Formula & Symmetry & Method & Density [g/cm³] & Crystal binding energy relative to isolated atoms [eV atom⁻¹] \\
\hline
Sc₂Ti₂O₇ & Fd-3m & r2SCAN & 4.20 & 6.88 \\